Compound  Case  Theory  Remark  Result
the gas-phase dissociative ionization e⁻ + TaCl3(OtBu) → TaCl3 + OtBu⁺ (rearranged) + 2 e⁻  -  B2GP-PLYP-D3(BJ)//ωB97X-D3(BJ)  not checked against measurements; a ground state's spin is unsure  reaction threshold energy from thermochemistry at 0 K 10.70 eV
atomic Cl adsorbed on Al-terminated θ-CuAl2(001) precovered with 21.9 Cu per nm²  1.46 nm² surface supercell  rev-vdW-DF2  the surface itself rearranges; the layer rearranges into a lower form than its reference; the layer has a lower arrangement that the search missed; the layer is metastable  shortest interfacial Cl–Cu bond, adsorbate Cl to surface Cu 2.31 Å
a-InGaZnO4 at a low density of 5.53 g/cm³  O atom (bonded to 1 Ga and 2 Zn; 3.08 Å from the defect) at an O vacancy (charge +2; the missing O was bonded to 1 In and 2 Ga; nearest metals In at 2.1 Å, Ga at 2.6 Å, Ga at 2.6 Å, In at 3.3 Å and Zn at 3.4 Å)  HSE06 on r2SCAN geometries  such values missed their lab check; a learned potential made the glass  electric quadrupole coupling constant C_Q of the O-17 nucleus 5.76 MHz
reaction Ru(PhEt)* → Ru* + PhEt* on Ru(0001)  PhEt: ethylbenzene  RPBE//rev-vdW-DF2  this method puts whole depositions too far uphill  reaction energy at infinite separation of the adsorbed species 0.34 eV